rigid-ion Morse (force field) predicts that TiSiO4 in Fmmm has a bulk modulus B of 98 GPa. PBE predicts that an atomically thin sheet of GaSe (biaxial strain ε_∥ = +0.8%) has a conduction band minimum below the vacuum level of 4.14 eV.